[RPBE//r²SCAN+rVV10] six-coordinate site of α-AlF3(01-12), reaction Al(PMe3)* + 3 F* → Al vacancy + AlF3(PMe3)(g) at a top Al atom (originally bonded to 6 F), 1.92 nm² surface cell (remark: not checked against measurements; a state may be metastable): desorption energy (E_des) of the etch product = 2.70 eV
[HSE06-D3(BJ)//r²SCAN+rVV10] m-HfO2(-111) fluorinated to 18.3 F per nm², reaction Hf(OiPr)2* + 2 F* → Hf vacancy + HfF2(OiPr)2(g) at a top Hf atom (originally bonded to 6 F; already out on the surface, 6.3 Å from its lattice site), for a reconstructed variant of the surface, lateral cell area 1.31 nm² (remark: not checked against measurements; includes a rearrangement of the surface; the surface has many rebuilt forms, and lower ones may exist; the surface is metastable, as it has a lower form): desorption energy (E_des) of the etch product = 3.22 eV